First-principles data

Compound  Symmetry  Case  Method  Remark  Result
Si2O3Cl2  C2, #5  -  HSE06  -  calculated E_gap 7.31 eV
BaV8O21  P-1  -  r2SCAN  -  magnetization M 0.00 μB/atom
Cs2ZnSi4  Fddd  (012) surface  r2SCAN  perhaps lowered by a distortion  surface energy σ 0.18 J m-2
LaAcN2  R-3m  -  r²SCAN+rVV10  -  shear modulus G 67 GPa; E-modulus 170 GPa